- Sc2InAlN4 [I-4m2]: PET-MAD-S 1.6 (machine-learned potential) lowest zone-center optical phonon frequency (negative if imaginary) -160.5 cm⁻¹
- rhombohedral ordered NiGe$_{0.25}$Si$_{0.75}$ [R3], -1.2% uniaxial strain along [1-100]: LDA length of lattice vector c 7.868 Å, mass per unit volume 7.221 g/cm^3, mean nearest-neighbour distance 2.340 Å, smallest first-neighbour distance of silicon 2.316 Å, maximum first-shell Si–neighbour separation r$_{max}$ 2.825 Å, average transverse strain 0.439 %
- tetragonal Ba$_{4}$PbSn$_{5}$O$_{15}$ [P4/mmm]: PBE0@PBE calculated smallest direct gap 3.762 eV
- Co3Ni3Sb2 [P4mm]: SCAN N(E) within ~0.2 eV of E$_{F}$ 0.842 states/eV per atom, electron spin polarization in an energy window around E$_{F}$ -28.76 %, maximum local spin moment 1.284 μB